DFT-r2SCAN gives BeF4Pd (C2/c, monoclinic) a V/N of 13.0 A^3/atom. DFT-r2SCAN predicts that BeCsScTe3 (Cmcm, orthorhombic) has a calculated bandgap energy of 1.26 eV.